DFT results

1. silicon-rich amorphous SiN:H containing 13 at.% hydrogen (modeled as Si52N56H16), reaction Si-Si + NH3 → Si-NH2 + H-Si of one molecule with one Si-Si bond, at a 2.34 Å bond chosen as representative, where the Si under attack is bound to 3 N and 1 Si and the departing Si to 2 N and 2 Si, the latter's back bonds at 98°, 118° and 121° to the bond: PBE0-D3(BJ) on r2SCAN+rVV10 geometries (remark: barely checked against measurements; the glass is a bond-switching model; other bonds change too; probably about 0.2 eV too low, to judge by coupled cluster on molecules; leaves out any barrier to the bond's final parting) transition-state energy (relative to the free gas and the empty glass) 2.30 eV
2. amorphous Si44O66 cell representing SiOₓ at x = 1.5, reaction Si-O + H2 → Si-H + H-O of one molecule with one Si-O bond, a 1.62 Å bond chosen as representative, in a 148° Si–O–Si bridge, with 3 O and 1 Si on the attacked Si and 2 Si on the leaving O: PBE0-D3(BJ) on r2SCAN+rVV10 geometries (remark: barely checked against measurements; the glass is a bond-switching model; probably about 0.2 eV too low, to judge by coupled cluster on molecules) transition-state energy (relative to the free gas and the empty glass) 2.58 eV, activation barrier (from the molecule's lowest state beside the bond) 2.63 eV
3. β-Si3N4(0001) bearing 6.0 NH2 groups and 6.0 NH groups per nm², reaction N-H* + Mn(EtCp)2 → N-Mn(EtCp)* + EtCpH (first ligand exchange), A = 1.50 nm² per surface cell: rev-vdW-DF2//r2SCAN+rVV10 (remark: r2SCAN+rVV10 missed its lab check on barriers; a higher saddle may lie on the way; a spin crossing wasn't calculated; the gas's spin state is unsure) transition-state energy (relative to the separated reactants) 0.42 eV
4. amorphous SiOCN with 11% H (modelled as Si40O40N18C10H14), reaction Si-O + CH3OH → Si-OCH3 + H-O of one molecule with one Si-O bond, at one 1.63 Å bond picked for a low transition state, with the attacked Si bonded to 4 O, and the leaving O to 2 Si at an angle of 144° to the bond: rev-vdW-DF2 on r2SCAN+rVV10 geometries (remark: barely checked against measurements; the glass is a bond-switching model; probably about 0.2 eV too low, to judge by coupled cluster on molecules) transition-state energy (relative to the free gas and the empty glass) 0.01 eV, activation barrier (from the molecule's lowest state beside the bond) 0.81 eV
5. borophosphosilicate glass with a 3:2:14 molar ratio of boron to phosphorus to silicon (model composition Si28B6P4O75), reaction B-O + HBr → B-Br + H-O of one molecule with one B-O bond, one typical site, d(B–O) = 1.38 Å, ∠B–O–P = 142°, attacked B coordination 3 O, leaving O coordination 1 B + 1 P: PBE0-D3(BJ) on r2SCAN+rVV10 geometries (remark: barely checked against measurements; the glass is a bond-switching model; probably about 0.2 eV too low, to judge by coupled cluster on molecules; a higher saddle may lie on the way) transition-state energy (relative to the free gas and the empty glass) 1.62 eV, activation barrier (from the molecule's lowest state beside the bond) 1.64 eV
6. vitreous WO3, reaction W-O + H2 → W-H + H-O of one molecule with one W-O bond, mean from a sample of 3 typical bonds: r2SCAN+rVV10 (remark: barely checked against measurements; a learned potential made the glass; its cells are open ones, with large voids; probably about 0.2 eV too low, to judge by coupled cluster on molecules; the search is unsure in glasses with a metal; reducing the cations instead may be far more favourable; at some sites the attacked bond doesn't fully break) transition-state energy (relative to the free gas and the empty glass) 1.72 eV
7. vitreous InGaZnO4, reaction In-O + NH3 → In-NH2 + H-O of one molecule with one In-O bond, at one 2.27 Å bond picked for a low product, with the attacked In bonded to 5 O, and the leaving O to 1 Ga, 2 Zn and 1 In at angles of 90°, 95° and 118° to the bond: PBE0-D3(BJ) on r2SCAN+rVV10 geometries (remark: barely checked against measurements; a learned potential made the glass; other bonds change too; probably about 0.2 eV too low, to judge by coupled cluster on molecules; the search is unsure in glasses with a metal; the attacked bond doesn't fully break; includes a lasting rearrangement of the glass) transition-state energy (relative to the free gas and the empty glass) 1.61 eV
8. a-SiO2 with OH:Si = 1:6 (Si36O75H6 cell), reaction Si-O + HBr → Si-Br + H-O of one molecule with one Si-O bond, one representative site, d(Si–O) = 1.61 Å, ∠Si–O–Si = 170°, attacked Si bound to 4 O, leaving O to 2 Si: PBE0-D3(BJ) on r2SCAN+rVV10 geometries (remark: barely checked against measurements; the glass is a bond-switching model; probably about 0.2 eV too low, to judge by coupled cluster on molecules; the attacked bond doesn't fully break; a higher saddle may lie on the way) transition-state energy (relative to the free gas and the empty glass) 1.86 eV, activation barrier (from the molecule's lowest state beside the bond) 2.09 eV
9. hydroxylated α-cristobalite SiO2(101) with 4.9 single silanols per nm², etch step (*O)3Si(OH) + HF(g) + NH3(g) → (*O)2SiF(OH) + *OH + NH3(g) (HF breaking the Si-O back bond, with NH3 as the proton's relay), surface area of 1.63 nm² per cell: RPBE//r2SCAN+rVV10 (remark: r2SCAN+rVV10 missed its lab check on barriers; a barrierless path may exist; a higher saddle may lie on the way; the saddle covers only a later part of the step) transition-state energy (relative to the separated reactants) 0.40 eV
10. vitreous SnO2, reaction Sn-O + H2O → Sn-OH + H-O of one molecule with one Sn-O bond, for one 2.05 Å Sn–O bond chosen for its low-energy transition state, attacked Sn coordinated by 5 O, leaving O by 3 Sn, Sn–O–Sn angles 106° and 126° to that bond: r2SCAN on r2SCAN+rVV10 geometries (remark: barely checked against measurements; a learned potential made the glass; other bonds change too; probably about 0.2 eV too low, to judge by coupled cluster on molecules; the search is unsure in glasses with a metal; the attacked bond doesn't fully break) transition-state energy (relative to the free gas and the empty glass) -0.50 eV